At the r2SCANh level, Rb3Nb(O2)4 [I-42m] shows a computed band gap Eg of 4.30 eV.

At the GGA-PBEsol level, BaLaNb2O6 [P4/mmm] shows a V/N of 13.3 Å³ per atom.

At the r²SCAN level, RbY(TeO3)2 [Pnma] shows a net magnetization of 0.00 μ_B/atom.

At the r²SCAN level, Rh2SnAs [P21/c] shows an enthalpy of formation of -0.58 eV per atom.

At the r²SCAN level, Ca2NdNbO6 [Pc] shows a G-modulus of 68 GPa and a Young's modulus E of 176 GPa.

At the r²SCAN level, Fe2Co3Al [Cmmm] shows a G-modulus of 122 GPa and a Young's modulus E of 306 GPa.

According to r²SCAN, La2Ni3Ga [P63/mmc] has a G-modulus of 16 GPa and a Young's modulus E of 45 GPa.

According to HSE06 with spin-orbit coupling, PtSi3P2 [P1] has a computed band gap Eg of 1.00 eV.